## copper dialuminide in I4/mcm, no. 140, Br_i diffusion, in the fastest direction, along [001]
PBEsol + harmonic transition-state theory on rescaled r2SCAN geometries and vibrations results
remark: not checked against measurements; the small cell strains the interstitial, raising its energy; the small cell strains the saddle, raising its energy; the whole cell distorts at a saddle, so it may depend much on the cell's size; one saddle of the network is mostly a move of host atoms, with an assumed prefactor; one hop wasn't confirmed by a DFT saddle, so a barrier may be higher; most of the impurity would be trapped at vacancies, so a measured diffusivity would be lower
log10 diffusivity (m²/s, T = 100 °C): -19.0
log10 diffusivity (m²/s, T = 400 °C): -13.2
log10 diffusivity (m²/s, T = 800 °C): -10.5
diffusion activation energy Q (from the slope of the Arrhenius plot at 400 °C): 0.97 eV
base-10 logarithm of the Arrhenius prefactor for diffusion in m²/s at 400 °C: -5.9